Computed values

| formula | case | theory | remark | result |
|---|---|---|---|---|
| Si-H bond cleavage in SiH(SiH₃)₂-H (Si cluster model) by aqueous HF | associative pathway, 4 additional explicit waters, etchant concentration 1 mol/L | ωB97M-V/SMD//B3LYP-D4 | this method missed its lab check | ΔE_elec of the reactant complex vs. separated reactants -21.5 kJ mol⁻¹; electronic energy of the adduct intermediate relative to the separated reactants 22.1 kJ mol⁻¹; electronic energy of the second transition state relative to the separated reactants (Si-H breaks and 2 H transfers) 41.1 kJ/mol; electronic energy of the post-reaction complex with respect to the separated reactants -67.8 kJ mol⁻¹ |
| the aqueous cleavage of the W-O bond of WO2(OH)-OWO2OH (a cluster model of WO3) by HF2⁻ | 4 further explicit waters, etchant at 1 mol/L, a path on which the metal first binds the new group | ωB97M-V/SMD//B3LYP-D4 | this method missed its lab check; includes the metal's uptake of water; the metal may hold too few waters; forms with a further bridge, which can be much lower, were left out | ΔE_elec of the reactant complex vs. separated reactants -146.8 kJ mol⁻¹; TS1 electronic energy relative to infinitely separated reactants (W-F bond forming, H transferring) -131.1 kJ mol⁻¹; electronic energy of INT1 (scissile bond intact, new group other than water bound to the metal) relative to the isolated reactants -177.8 kJ mol⁻¹; relative electronic energy of TS2 (W–F bond forming, separated reactants = 0) -136.9 kJ mol⁻¹; ΔE_el of INT2 vs. separated reactants (scissile bond intact, new non-aqua ligand on the metal) -200.3 kJ mol⁻¹; electronic energy ΔE of the third TS (transfer of H) measured from the isolated reactants -130.0 kJ mol⁻¹ |
| the aqueous cleavage of the Hf-O bond of Hf(OH)3-OZr(OH)3 (a cluster model of doped or mixed HfO2) by H3PO4 | 3 further explicit waters, etchant at 1 mol/L, a path on which the metal first binds the new group | ωB97M-V/SMD//B3LYP-D4 | this method missed its lab check; includes the metal's uptake of water; the metal may hold too few waters; forms with a further bridge, which can be much lower, were left out | ΔE_elec of the reactant complex vs. separated reactants -179.9 kJ mol⁻¹; electronic energy of the first transition state (Hf-O bond formation) relative to the separated reactants -172.6 kJ mol⁻¹; electronic energy of TS3 (Hf-O bond cleavage) relative to the separated reactants -183.3 kJ mol⁻¹; electronic energy of the post-reaction complex with respect to the separated reactants -208.1 kJ mol⁻¹ |
| the aqueous cleavage of the Cd-Te bond of Cd(OH)(H2O)2-TeH (a cluster model of CdTe) by acid hydrolysis with H3O⁺ | 3 further explicit waters, etchant at 1 mol/L, hydrolysis | ωB97M-V/SMD//B3LYP-D4 | this method missed its lab check; a structure keeps a stray imaginary mode; includes the metal's uptake of water; the metal may hold too few waters | ΔE_elec of the reactant complex vs. separated reactants -138.2 kJ mol⁻¹; electronic energy of the transition state relative to the separated reactants (Cd-O forms and Cd-Te breaks) -73.6 kJ/mol; electronic energy of the post-reaction complex with respect to the separated reactants -80.3 kJ mol⁻¹ |
| HF₂⁻ attack on a Ge(OH)F₂-SiH₃ cluster representing SiGe with Ge–Si bond rupture in aqueous medium | associative pathway, 3 additional explicit waters, etchant concentration 1 mol/L | ωB97M-V/SMD//B3LYP-D4 | this method missed its lab check | ΔE_elec of the reactant complex vs. separated reactants -46.7 kJ mol⁻¹; ΔE_el (separated reactants → INT1 adduct) -70.0 kJ mol⁻¹; electronic energy of transition state 2 with respect to the isolated reactants, Ge-F formation and H transfer -38.0 kJ mol⁻¹; E_el(INT2, adduct) − E_el(separated reactants) -39.8 kJ mol⁻¹; relative electronic energy of TS3 (Ge–Si scission with H transfer, separated reactants = 0) 87.3 kJ mol⁻¹; electronic energy of the post-reaction complex with respect to the separated reactants -91.3 kJ mol⁻¹ |
| H₃PO₄-mediated Sc–O bond scission in the Sc₂O₃ model cluster ScF₂(H₂O)-OSc(OH)₂(H₂O) in water | 3 additional explicit waters, etchant concentration 1 mol/L, via initial coordination of the entering group to the metal | ωB97M-V/SMD//B3LYP-D4 | this method missed its lab check; includes the metal's uptake of water; the metal may hold too few waters; forms with a further bridge, which can be much lower, were left out | ΔE_elec of the reactant complex vs. separated reactants -208.7 kJ mol⁻¹; electronic energy of the first transition state (Sc-O bond formation) relative to the separated reactants -201.7 kJ mol⁻¹; electronic energy of INT1 (scissile bond intact, new group other than water bound to the metal) relative to the isolated reactants -252.6 kJ mol⁻¹; electronic energy change from the isolated reactants to transition state 2 (hydrogen transfer) -214.9 kJ mol⁻¹; ΔE_el of INT2 vs. separated reactants (scissile bond intact, new non-aqua ligand on the metal) -223.4 kJ mol⁻¹; electronic energy of TS3 (Sc-O bond cleavage) relative to the separated reactants -211.0 kJ mol⁻¹ |
| cleavage of the Al–O bond of the aluminum silicate cluster model Al(OH)₂(H₂O)-OSi(OH)₃ by HF₂⁻ in water | 3 additional explicit waters, etchant concentration 1 mol/L, via initial coordination of the entering group to the metal | ωB97M-V/SMD//B3LYP-D4 | this method missed its lab check; includes the metal's uptake of water; the metal may hold too few waters; forms with a further bridge, which can be much lower, were left out | ΔE_elec of the reactant complex vs. separated reactants -113.5 kJ mol⁻¹ |